{"compound": "GaSnSbO6", "space_group": "Cmmm, orthorhombic", "method": "r²SCAN", "modulus of elasticity in shear [GPa]": 106, "Young's modulus [GPa]": 272}
{"compound": "sodium lanthanum vanadium oxide NaLaVO4", "space_group": "P4/nmm, tetragonal", "method": "r²SCAN", "V/N [Å3/atom]": 12.8}